First-principles data

bare Cu(111) surface, one impact of a neutral 5 eV H atom, incidence: normal, aim offset: 0.1 Å from the highest Cu, impact parameters: 0.10 Å (Cu, top) and 1.36 Å (Cu, 2.1 Å below top), slab: 0 K; r2SCAN molecular dynamics (remark: the total energy wasn't well conserved; one trajectory, not a mean; leaves out the loss to the electrons, which may be larger); greatest recoil energy of any of the slab's Cu atoms: 0.35 eV
pristine bixbyite In2O3(111) surface, ligand transfer O* + Hacac → O-H* + acac*, which hands acac to a top In atom (originally bonded to 5 O), 1.78 nm² supercell; r2SCAN+rVV10; zero-point correction to the activation barrier (from the adsorbed state): -0.11 eV; zero-point correction to the transition-state energy (relative to the separated reactants): -0.10 eV; zero-point correction to the adsorption energy before reaction: 0.01 eV; zero-point correction to the reaction energy (from the separated reactants to the product): 0.01 eV
short-circuited Ag/o-Hf0.5Zr0.5O2/Ag heterostructure (polar Pca2_1 phase, all layers (111)-oriented), idealized single-domain stack with sharp interfaces, ordered alloy film of 6 cation planes, its in-plane lattice imposed on cubic close-packed Ag, polarization taken as the change from cubic fluorite; r2SCAN+rVV10 (remark: not checked against measurements); lower principal strain of the electrode to fit the film (positive if tensile): -6.6 %; higher principal strain of the electrode to fit the film (positive if tensile): -4.1 %
In in place of one Al atom 4.3 Å below the Al/Rh-terminated RhAl(110) surface; rev-vdW-DF2; height of In above the clean surface's top atoms: -4.29 Å; displacement of In from the lattice site: 0.03 Å; distance from In to the nearest Rh: 2.63 Å; distance from In to the nearest Al: 3.01 Å; Bader charge of In: 0.59 e; largest displacement of a host atom: 0.12 Å